Relaxed structures from a DFT study of PH3 adsorbed on GaAs(100)-(2×2), ending in As-S pairs

They can include metastable forms and reference structures, such as a clean host or a free molecule. Learned potentials proposed many of the starting structures, and made any amorphous part.

A slab (As36Ga32H7PS4), relaxed in r2SCAN+rVV10 with the first 36 atoms held:
80
Lattice="11.2952 0 0 0 11.2952 0 0 0 30" pbc="T T F"
H 3.928 4 5
H 10.191 4.471 5
H 9.575 9.648 5
H 4.544 10.119 5
As 6.583 0.917 6.046
As 1.889 1.906 6.046
As 0.935 6.565 6.046
As 7.536 7.554 6.046
As 3.643 3.648 6.442
As 10.476 4.823 6.442
As 9.291 9.296 6.442
As 4.828 10.471 6.442
Ga 2.82 0.202 7.57
Ga 5.652 2.622 7.57
Ga 0.201 2.829 7.589
Ga 2.623 5.642 7.589
Ga 8.467 5.849 7.57
Ga 0.004 8.27 7.57
Ga 5.848 8.477 7.589
Ga 8.271 11.29 7.589
As 9.883 1.412 8.9
As 7.059 4.236 8.859
As 4.236 7.059 8.9
As 1.412 9.883 8.859
As 4.236 1.412 9.121
As 9.883 7.059 9.121
As 1.412 4.236 9.159
As 7.059 9.883 9.159
Ga 0 0 10.432
Ga 5.648 0 10.432
Ga 2.824 2.824 10.432
Ga 8.471 2.824 10.432
Ga 0 5.648 10.432
Ga 5.648 5.648 10.432
Ga 2.824 8.471 10.432
Ga 8.471 8.471 10.432
As 1.458 1.358 11.838
As 7.022 1.452 11.844
As 4.296 4.204 11.842
As 9.819 4.292 11.844
As 7.107 7.003 11.849
As 1.38 7.105 11.845
As 9.923 9.832 11.841
As 4.177 9.934 11.851
Ga 11.275 2.82 13.08
Ga 2.883 5.689 13.126
Ga 5.635 8.461 13.101
Ga 8.454 11.261 13.124
Ga 5.656 2.835 13.384
Ga 8.46 5.632 13.427
Ga 0.014 8.49 13.383
Ga 2.804 11.287 13.425
As 9.888 1.389 14.412
As 1.436 4.231 14.377
As 4.242 7.12 14.508
As 6.999 9.88 14.473
As 4.254 1.439 14.859
As 7.067 4.2 14.923
As 9.917 7.051 14.887
As 1.383 9.863 14.895
Ga 11.202 0.204 16.04
Ga 2.621 2.919 16.015
Ga 0.297 5.54 16.034
Ga 8.305 8.597 16.042
Ga 8.578 2.527 16.062
Ga 5.525 5.813 16.071
Ga 5.723 11.147 16.131
Ga 2.971 8.395 16.155
S 10.517 3.612 17.199
S 3.686 4.783 17.241
H 8.867 5.266 17.247
S 9.326 10.423 17.239
S 4.391 9.737 17.349
As 0.863 1.975 17.541
As 7.643 0.758 17.573
As 2.052 6.463 17.571
As 6.606 7.529 17.625
P 8.177 5.986 18.239
H 9.244 6.49 19.009
H 7.706 4.942 19.06

A slab (As36Ga32H7PS4), relaxed in r2SCAN+rVV10 with the first 36 atoms held:
80
Lattice="11.2952 0 0 0 11.2952 0 0 0 30" pbc="T T F"
H 3.928 4 5
H 10.191 4.471 5
H 9.575 9.648 5
H 4.544 10.119 5
As 6.583 0.917 6.046
As 1.889 1.906 6.046
As 0.935 6.565 6.046
As 7.536 7.554 6.046
As 3.643 3.648 6.442
As 10.476 4.823 6.442
As 9.291 9.296 6.442
As 4.828 10.471 6.442
Ga 2.82 0.202 7.57
Ga 5.652 2.622 7.57
Ga 0.201 2.829 7.589
Ga 2.623 5.642 7.589
Ga 8.467 5.849 7.57
Ga 0.004 8.27 7.57
Ga 5.848 8.477 7.589
Ga 8.271 11.29 7.589
As 9.883 1.412 8.9
As 7.059 4.236 8.859
As 4.236 7.059 8.9
As 1.412 9.883 8.859
As 4.236 1.412 9.121
As 9.883 7.059 9.121
As 1.412 4.236 9.159
As 7.059 9.883 9.159
Ga 0 0 10.432
Ga 5.648 0 10.432
Ga 2.824 2.824 10.432
Ga 8.471 2.824 10.432
Ga 0 5.648 10.432
Ga 5.648 5.648 10.432
Ga 2.824 8.471 10.432
Ga 8.471 8.471 10.432
As 1.456 1.36 11.844
As 7.017 1.46 11.845
As 4.301 4.181 11.84
As 9.817 4.295 11.844
As 7.104 7.008 11.846
As 1.368 7.113 11.845
As 9.948 9.825 11.842
As 4.171 9.94 11.845
Ga 11.273 2.825 13.085
Ga 2.853 5.654 13.086
Ga 5.626 8.471 13.09
Ga 8.491 11.287 13.091
Ga 5.665 2.838 13.416
Ga 8.454 5.637 13.428
Ga 0.012 8.482 13.426
Ga 2.806 11.284 13.426
As 9.882 1.411 14.423
As 1.415 4.239 14.389
As 4.239 7.061 14.433
As 7.063 9.874 14.407
As 4.237 1.419 14.897
As 7.052 4.236 14.938
As 9.882 7.061 14.912
As 1.406 9.883 14.941
Ga 2.594 2.939 16.045
Ga 0.242 5.542 16.046
Ga 5.865 11.181 16.047
Ga 11.178 0.232 16.074
Ga 8.58 2.593 16.065
Ga 5.534 5.874 16.087
Ga 2.947 8.258 16.08
Ga 8.235 8.572 16.078
S 10.448 3.69 17.208
S 3.685 4.777 17.232
S 4.758 9.387 17.216
S 9.325 10.431 17.233
As 7.673 0.785 17.569
As 0.798 2.043 17.57
As 2.038 6.434 17.576
As 6.414 7.68 17.598
P 7.777 5.204 18.977
H 7.921 3.799 19.108
H 8.874 5.52 19.813
H 6.796 5.328 19.99

A slab (As36Ga32H7PS4), relaxed in r2SCAN+rVV10 with the first 36 atoms held:
80
Lattice="11.2952 0 0 0 11.2952 0 0 0 30" pbc="T T F"
H 3.928 4 5
H 10.191 4.471 5
H 9.575 9.648 5
H 4.544 10.119 5
As 6.583 0.917 6.046
As 1.889 1.906 6.046
As 0.935 6.565 6.046
As 7.536 7.554 6.046
As 3.643 3.648 6.442
As 10.476 4.823 6.442
As 9.291 9.296 6.442
As 4.828 10.471 6.442
Ga 2.82 0.202 7.57
Ga 5.652 2.622 7.57
Ga 0.201 2.829 7.589
Ga 2.623 5.642 7.589
Ga 8.467 5.849 7.57
Ga 0.004 8.27 7.57
Ga 5.848 8.477 7.589
Ga 8.271 11.29 7.589
As 9.883 1.412 8.9
As 7.059 4.236 8.859
As 4.236 7.059 8.9
As 1.412 9.883 8.859
As 4.236 1.412 9.121
As 9.883 7.059 9.121
As 1.412 4.236 9.159
As 7.059 9.883 9.159
Ga 0 0 10.432
Ga 5.648 0 10.432
Ga 2.824 2.824 10.432
Ga 8.471 2.824 10.432
Ga 0 5.648 10.432
Ga 5.648 5.648 10.432
Ga 2.824 8.471 10.432
Ga 8.471 8.471 10.432
As 1.457 1.359 11.838
As 7.021 1.451 11.845
As 4.297 4.202 11.841
As 9.819 4.292 11.844
As 7.106 7.005 11.848
As 1.382 7.105 11.846
As 9.925 9.83 11.839
As 4.177 9.934 11.853
Ga 11.274 2.821 13.08
Ga 2.887 5.689 13.124
Ga 5.635 8.461 13.104
Ga 8.455 11.258 13.122
Ga 5.656 2.835 13.385
Ga 8.458 5.634 13.425
Ga 0.015 8.49 13.384
Ga 2.803 11.289 13.426
As 9.883 1.39 14.41
As 1.434 4.237 14.374
As 4.249 7.113 14.512
As 7.006 9.875 14.475
As 4.25 1.442 14.862
As 7.065 4.205 14.921
As 9.913 7.054 14.883
As 1.381 9.868 14.897
Ga 11.195 0.21 16.043
Ga 2.614 2.926 16.017
Ga 0.289 5.552 16.023
Ga 8.311 8.589 16.049
Ga 8.566 2.533 16.051
Ga 5.535 5.806 16.081
Ga 2.97 8.391 16.148
Ga 5.727 11.149 16.125
S 10.496 3.632 17.16
S 3.681 4.785 17.244
S 9.326 10.427 17.242
S 4.41 9.719 17.339
As 0.843 1.995 17.542
As 7.642 0.763 17.569
As 2.045 6.465 17.566
As 6.604 7.535 17.613
H 8.988 5.149 17.901
P 8.131 6.08 18.548
H 9.061 6.772 19.348
H 7.524 5.244 19.505

A slab (As36Ga32H7PS4), relaxed in r2SCAN+rVV10 with the first 36 atoms held:
80
Lattice="11.2952 0 0 0 11.2952 0 0 0 30" pbc="T T F"
H 3.928 4 5
H 10.191 4.471 5
H 9.575 9.648 5
H 4.544 10.119 5
As 6.583 0.917 6.046
As 1.889 1.906 6.046
As 0.935 6.565 6.046
As 7.536 7.554 6.046
As 3.643 3.648 6.442
As 10.476 4.823 6.442
As 9.291 9.296 6.442
As 4.828 10.471 6.442
Ga 2.82 0.202 7.57
Ga 5.652 2.622 7.57
Ga 0.201 2.829 7.589
Ga 2.623 5.642 7.589
Ga 8.467 5.849 7.57
Ga 0.004 8.27 7.57
Ga 5.848 8.477 7.589
Ga 8.271 11.29 7.589
As 9.883 1.412 8.9
As 7.059 4.236 8.859
As 4.236 7.059 8.9
As 1.412 9.883 8.859
As 4.236 1.412 9.121
As 9.883 7.059 9.121
As 1.412 4.236 9.159
As 7.059 9.883 9.159
Ga 0 0 10.432
Ga 5.648 0 10.432
Ga 2.824 2.824 10.432
Ga 8.471 2.824 10.432
Ga 0 5.648 10.432
Ga 5.648 5.648 10.432
Ga 2.824 8.471 10.432
Ga 8.471 8.471 10.432
As 1.455 1.36 11.842
As 7.017 1.46 11.847
As 4.302 4.181 11.839
As 9.815 4.296 11.845
As 7.103 7.008 11.846
As 1.372 7.11 11.847
As 9.946 9.825 11.839
As 4.172 9.939 11.846
Ga 11.271 2.824 13.083
Ga 2.862 5.657 13.091
Ga 5.627 8.469 13.094
Ga 8.486 11.281 13.091
Ga 5.664 2.84 13.418
Ga 8.453 5.639 13.43
Ga 0.011 8.482 13.418
Ga 2.805 11.287 13.424
As 9.88 1.406 14.418
As 1.418 4.239 14.383
As 4.245 7.063 14.447
As 7.057 9.873 14.414
As 4.237 1.424 14.893
As 7.053 4.237 14.945
As 9.882 7.065 14.909
As 1.399 9.883 14.93
Ga 2.596 2.942 16.041
Ga 0.244 5.544 16.034
Ga 11.178 0.228 16.067
Ga 8.574 2.58 16.06
Ga 5.542 5.88 16.105
Ga 2.943 8.275 16.078
Ga 8.239 8.576 16.081
Ga 5.845 11.175 16.052
S 10.454 3.675 17.185
S 3.678 4.785 17.235
S 4.715 9.414 17.209
S 9.325 10.432 17.236
As 7.665 0.78 17.569
As 0.802 2.036 17.561
As 2.031 6.441 17.568
As 6.435 7.694 17.623
P 8.265 5.819 18.938
H 8.165 4.426 19.173
H 9.647 5.917 19.227
H 7.818 6.216 20.218
